a free-standing (111) film of 3 cation layers cut from cubic (Fm-3m) ZrO2 (bare, held to its symmetry) was studied in PBEsol on r²SCAN+rVV10 geometries (remark: not checked against measurements), where its E(parent bulk) − E(monoclinic P21/c bulk) equals 143.3 meV per cation. Within r²SCAN on r²SCAN+rVV10 geometries, a freestanding (010)-oriented nonpolar Pbcn Hf₀.₅Zr₀.₅O₂ thin film with a thickness of 2 cation layers (indexed on a 4.9 × 5.7 × 5.2 Å cell, Hf and Zr in alternate planes, bare) (remark: not checked against measurements) is found to have an E(parent bulk) − E(monoclinic P21/c bulk) of 107.4 meV per cation. Within one-shot HSE06 on r²SCAN+rVV10 orbitals and geometries, an unsupported 8-cation-layer (011) slab cleaved from ferroelectric o-HfO₂ (Pca21) (polar axis c, with 1 × (O replaced by 2 F) on each face per 37 Å² cell) (remark: not checked against measurements) is found to have an E(parent bulk) − E(monoclinic P21/c bulk) of 71.9 meV per cation.